First-principles data

| Compound | Space group | System | Theory | Remark | Result |
|---|---|---|---|---|---|
| Hf<sub>6</sub>VBi<sub>2</sub> | P31m | substitutional P impurity at the Bi site, on 1 of 6 sublattice sites | DFT (PBEsol) | - | D(E) averaged from about 0.4 eV below to about 0.4 eV above E<sub>F</sub> 0.774 states/eV per atom |
| ordered Hf<sub>0.5</sub>Ti<sub>0.5</sub>WSi<sub>2</sub> | Pm | substitutional Sb impurity at the Si site (site 1 of 4), on 1 of 16 sublattice sites | DFT (r2SCAN) | - | D(E) averaged from about 0.4 eV below to about 0.4 eV above E<sub>F</sub> 0.363 states/eV per atom |
| Ir<sub>3</sub>Co<sub>11</sub> | P-6m2 | - | DFT (PBEsol) | - | D(E) averaged from about 0.4 eV below to about 0.4 eV above E<sub>F</sub> 1.162 states/eV per atom; spin polarization ratio near the Fermi energy -21.74 %; Hill shear modulus 127.9 GPa; E<sub>VRH</sub> 328.9 GPa; elastic tensor component C<sub>11</sub> 466.4 GPa; elastic tensor component C<sub>12</sub> 199.0 GPa |
| Ti<sub>3</sub>Al<sub>2</sub> | R-3m | - | DFT (LDA) | - | D(E) averaged from about 0.4 eV below to about 0.4 eV above E<sub>F</sub> 1.010 states/eV per atom; spin polarization ratio near the Fermi energy -0.12 %; highest spin moment of any atom 0.434 Bohr magnetons |
| LaPtPdIn | R3m | substitutional Cd impurity at the In site, on 1 of 8 sublattice sites | hybrid DFT (HSE06) | - | D(E) averaged from about 0.4 eV below to about 0.4 eV above E<sub>F</sub> 0.412 states/eV per atom |
| TaPt<sub>14</sub>Cu | P4/mmm | substitutional Al impurity at the Pt site (site 5 of 5), with 3.57% aluminum | r2SCAN+SOC | - | D(E) averaged from about 0.4 eV below to about 0.4 eV above E<sub>F</sub> 0.852 states/eV per atom |
| fluorite-type NpH<sub>2</sub> | - | - | HSE12 | not the ground state | D(E) averaged from about 0.4 eV below to about 0.4 eV above E<sub>F</sub> 0.322 states/eV per atom; spin polarization ratio near the Fermi energy 56.49 %; highest spin moment of any atom 2.793 Bohr magnetons |
| CaCuO2 | P4/mmm | W substituting for Ca, 25% W | rev-vdW-DF2 | - | D(E) averaged from about 0.4 eV below to about 0.4 eV above E<sub>F</sub> 0.418 states/eV per atom |
| Ba3LaAu4 | P4/mmm | neutral La-on-Ba antisite (8-fold site), 32-atom cell | DFT (PBEsol) | - | D(E) averaged from about 0.4 eV below to about 0.4 eV above E<sub>F</sub> 0.741 states/eV per atom |
| Ba<sub>2</sub>IrO<sub>4</sub> | I4/mmm | - | r2SCAN+D3(BJ) | - | D(E) averaged from about 0.4 eV below to about 0.4 eV above E<sub>F</sub> 0.448 states/eV per atom |
| YSc<sub>3</sub>C<sub>2</sub>S<sub>2</sub> | P3m1 | neutral vacant C site (next to 3 Sc and 3 Y), supercell of 32 atoms | DFT (PBEsol) | - | D(E) averaged from about 0.4 eV below to about 0.4 eV above E<sub>F</sub> 0.231 states/eV per atom |
| LaCoAl | Pbcm | - | DFT (r2SCAN) | - | D(E) averaged from about 0.4 eV below to about 0.4 eV above E<sub>F</sub> 0.705 states/eV per atom |
| Nb2CuC | P63/mmc | - | hybrid DFT (HSE06) | - | D(E) averaged from about 0.4 eV below to about 0.4 eV above E<sub>F</sub> 0.513 states/eV per atom |
| CaZn3Ga | I4mm | Pb substituting for Ga, 1 in 5 | hybrid DFT (HSE06) | - | D(E) averaged from about 0.4 eV below to about 0.4 eV above E<sub>F</sub> 0.346 states/eV per atom |
| Ru2Rh3CoAl6 | I4/mmm | neutral Ru-on-Rh antisite (site 2 of 2), 24-atom cell | LAK | - | D(E) averaged from about 0.4 eV below to about 0.4 eV above E<sub>F</sub> 0.274 states/eV per atom |
| Nb<sub>3</sub>Mo<sub>3</sub>CoAl | R3 | - | DFT (r2SCAN) | - | D(E) averaged from about 0.4 eV below to about 0.4 eV above E<sub>F</sub> 0.820 states/eV per atom; spin polarization ratio near the Fermi energy 9.87 %; highest spin moment of any atom 1.692 Bohr magnetons |